Calculated properties

Within HSE06, the Zn-Zn pair (Zn<sub>Si</sub>–Zn<sub>Si</sub>) in Si (charge 0, spin 1, about D3d symmetry, nucleus: Si with 3 Si at 2.34 to 2.36 Å and 1 Zn at 2.38 Å, with the most spin, mean of 6 alike) (remark: the ground state is unsure; probably depends on the cell's size; the isotropic part lacks core polarization) is found to have an isotropic HFCC of ²⁹Si of -16.3 MHz and a b(²⁹Si) (A∥ = a + 2b) of -8.02 MHz.